| Formula | Space group | Method | Largest site-resolved magnetic moment [μB] | Magnetization [T] | Ferromagnetic stabilization energy relative to the lowest competing magnetic order [meV per magnetic atom] |
|---|---|---|---|---|---|
| Zn3CoSe4 | Pmc21 | r2SCAN meta-GGA | 2.32 | 0.00 | -98 |